{"formula": "monolayer arsenene in contact with Ru(0001)", "xc": "r2SCAN+rVV10 with HSE06 band edges", "remark": "this method failed a lab check: a barrier's change between two contacts, against spectra", "Schottky barrier to the conduction band [eV]": 0.838, "Schottky barrier to the valence band [eV]": 1.267}
{"formula": "TiPt3/CdSe(0001) contact", "xc": "r2SCAN with HSE06 band edges", "remark": "this method failed its lab check", "Schottky barrier to the conduction band [eV]": -0.33, "Schottky barrier to the valence band [eV]": 1.74}